Computed values

Q: What does r2SCAN give for La2Pt3Si5 [Ibam]?
A: The closest Pt–Si contact distance is 2.46 Å and the closest La–Si contact distance is 3.10 Å.

Q: What does r2SCAN+rVV10 give for C6H4N2O6 [P21/c]?
A: The closest H–O contact distance is 0.99 Å, the closest C–H contact distance is 1.08 Å, the closest O–N contact distance is 1.22 Å, the closest C–O contact distance is 1.32 Å and the shortest C–C bond length is 1.38 Å.